compound	case	method	remark	mean S-Ge ICOHP for added S bonded to 2 Ge [eV]	⟨ICOBI⟩(S–Ge), added S, CN_Ge = 2
bare buckled-dimer Ge(100), p(2×2) cell, following sulfur adsorption to 0.8 × 10¹⁴ cm⁻²	periodic surface cell, 1.28 nm² in area	r2SCAN+rVV10	from a provisional projection	-5.17	0.91